| Formula | Symmetry | Case | Theory | Remark | Result |
|---|---|---|---|---|---|
| ZnGaInO4 | P2/m | substitutional Co impurity at the Ga site (Co(Ga)), Ga and Zn ordered in rows, charge 0, spin 2, about Cs symmetry, nucleus: O with 1 Co at 1.98 Å and 3 In at 2.20 to 2.22 Å, 1.98 Å from the atom with the most spin | r2SCAN on HSE06 geometries | - | quadrupole coupling eQVzz/h of ¹⁷O -0.70 MHz; net spin on the atom (in its Voronoi cell) 0.123 electrons |
| MgO | - | Mg vacancy (V(Mg)), charge -1, spin 1/2, about C4v symmetry, nucleus: O with 5 Mg at 1.99 to 2.06 Å, 3.06 Å from the atom with the most spin, mean of 4 alike | r2SCAN on HSE06 geometries | HSE06, which gave the structure, may spread the hole too far | quadrupole coupling eQVzz/h of ¹⁷O 0.96 MHz; net spin on the atom (in its Voronoi cell) 0.048 electrons |
| quartz (SiO2) | P3221 | interstitial O (O(i)), charge -1, spin 1/2, about C1 symmetry, nucleus: O with 2 Si at 1.70 to 1.82 Å, part of the defect and with the most spin | DD-PBE0 on HSE06 geometries | the sign means little, as η is near 1 | quadrupole coupling eQVzz/h of ¹⁷O -8.21 MHz |
| ZnO | - | substitutional N impurity at the O site paired with a Zn vacancy (N(O)–V(Zn)), charge +1, spin 1, about C1 symmetry, nucleus: O with 4 Zn at 1.93 to 1.99 Å, 3.38 Å from the atom with the most spin | r2SCAN on HSE06 geometries | - | quadrupole coupling eQVzz/h of ¹⁷O -0.66 MHz; net spin on the atom (in its Voronoi cell) 0.016 electrons |
| monoclinic HfO2 | P21/c | Ru on Hf's site, charge -1, spin 1/2, about C1 symmetry, nucleus: O with 3 Hf at 2.08 to 2.13 Å, 2.66 Å from the atom with the most spin | r2SCAN on HSE06 geometries | - | quadrupole coupling eQVzz/h of ¹⁷O 1.33 MHz; net spin on the atom (in its Voronoi cell) 0.049 electrons |
| corundum (Al2O3) | - | substitutional Fe impurity at the Al site (Fe(Al)), charge +1, spin 1, about C1 symmetry, nucleus: O with 1 Fe at 1.84 Å and 3 Al at 1.90 to 2.05 Å, 1.84 Å from the atom with the most spin | r2SCAN on HSE06 geometries | - | quadrupole coupling eQVzz/h of ¹⁷O -4.55 MHz; net spin on the atom (in its Voronoi cell) 0.063 electrons |
| beta-Ga2O3 | C2/m | substitutional Cr impurity at the Ga site (Cr(Ga)), charge +2, spin 1/2, on the Ga site with 4 O at a mean 1.84 Å, about Cs symmetry, nucleus: O with 1 Cr at 1.69 Å and 1 Ga at 2.14 Å, 1.69 Å from the atom with the most spin | PBEsol on HSE06 geometries | the sign means little, as η is near 1 | quadrupole coupling eQVzz/h of ¹⁷O 2.07 MHz |
| tetragonal SrTiO3 | I4/mcm | Al on Ti's site, charge 0, spin 1/2, about C1 symmetry, nucleus: O with 1 Al at 1.91 Å, 1 Ti at 1.91 Å and 3 Sr at 2.74 to 2.78 Å, 2.62 Å from the atom with the most spin | DD-PBE0 on HSE06 geometries | this charge is never the stable one; some of the distortion may be the host's own; the sign means little, as η is near 1 | quadrupole coupling eQVzz/h of ¹⁷O 1.63 MHz |
| HfZrO4 | Pc | Si on Hf's site, polar orthorhombic phase, Hf and Zr in alternate (001) planes, charge +1, spin 1/2, about C1 symmetry, nucleus: O with 1 Si at 1.62 Å, 1 Zr at 2.33 Å and 1 Hf at 2.35 Å, 2.95 Å from the atom with the most spin | r2SCAN on HSE06 geometries | - | quadrupole coupling eQVzz/h of ¹⁷O -3.87 MHz; net spin on the atom (in its Voronoi cell) 0.016 electrons |
| baddeleyite (ZrO2) | - | O vacancy paired with a Zr vacancy (V(O)–V(Zr)), charge -3, spin 1/2, on the O site with 3 Zr at a mean 2.09 Å, about C1 symmetry, nucleus: O with 4 Zr at 2.16 to 2.28 Å, 2.25 Å from the atom with the most spin | DD-PBE0 on HSE06 geometries | the sign means little, as η is near 1 | quadrupole coupling eQVzz/h of ¹⁷O -0.63 MHz |
| AlN | - | substitutional O impurity at the N site paired with an interstitial H atom (O(N)–H(i)), charge +1, spin 1/2, about Cs symmetry, nucleus: O with 4 Al at 1.93 to 1.98 Å, part of the defect, 2.32 Å from the atom with the most spin | r2SCAN on HSE06 geometries | this charge is never the stable one | quadrupole coupling eQVzz/h of ¹⁷O 0.37 MHz; net spin on the atom (in its Voronoi cell) 0.024 electrons |
| anatase (TiO2) | - | substitutional Y impurity at the Ti site (Y(Ti)), charge +1, spin 1, about D2d symmetry, nucleus: O with 2 Ti at 2.13 to 2.14 Å and 1 Y at 2.33 Å, with the most spin, mean of 2 alike | r2SCAN on HSE06 geometries | a lower, rearranged state exists | quadrupole coupling eQVzz/h of ¹⁷O -13.7 MHz; net spin on the atom (in its Voronoi cell) 0.842 electrons |
| rutile SnO2 | P42/mnm | N on O's site next to interstitial H, charge +1, spin 1/2, about Cs symmetry, nucleus: O with 3 Sn at 2.06 to 2.07 Å, 2.93 Å from the atom with the most spin, mean of 2 alike | r2SCAN on HSE06 geometries | a lower, rearranged state exists | quadrupole coupling eQVzz/h of ¹⁷O 6.13 MHz; net spin on the atom (in its Voronoi cell) 0.008 electrons |
| zircon-type HfSiO4 | - | O vacancy paired with a Si vacancy (V(O)–V(Si)), charge -3, spin 1/2, about Cs symmetry, nucleus: O with 1 Si at 1.62 Å and 2 Hf at 2.14 to 2.24 Å, 2.14 Å from the atom with the most spin | PBEsol on HSE06 geometries | the sign means little, as η is near 1 | quadrupole coupling eQVzz/h of ¹⁷O -2.65 MHz |
| Si2N2O | Cmc21 | Fe on Si's site, charge +1, spin 3/2, about C1 symmetry, nucleus: O with 1 Si at 1.64 Å and 1 Fe at 1.74 Å, 1.74 Å from the atom with the most spin | r2SCAN on HSE06 geometries | the ground state is unsure | quadrupole coupling eQVzz/h of ¹⁷O -3.68 MHz; net spin on the atom (in its Voronoi cell) 0.161 electrons |
| hexagonal La2O3 | P-3m1 | O vacancy paired with an interstitial H atom (V(O)–H(i)), charge -2, spin 3/2, on the O site with 4 La at a mean 2.39 Å, about C3v symmetry, nucleus: O with 4 La at 2.31 to 2.46 Å, 2.41 Å from the atom with the most spin, mean of 3 alike | r2SCAN on HSE06 geometries | the ground state is unsure; the sign means little, as η is near 1 | quadrupole coupling eQVzz/h of ¹⁷O 1.08 MHz |
| 4H-SiC | - | substitutional O impurity at the C site paired with a substitutional O impurity at the C site (O(C)–O(C)), 4H polytype, charge +1, spin 1/2, on the hexagonal site of C and the hexagonal site of C, about C1 symmetry, nucleus: O with 2 Si at 1.68 to 1.71 Å, part of the defect, 2.32 Å from the atom with the most spin | DD-PBE0 on HSE06 geometries | this charge is never the stable one; the sign means little, as η is near 1 | quadrupole coupling eQVzz/h of ¹⁷O 4.72 MHz |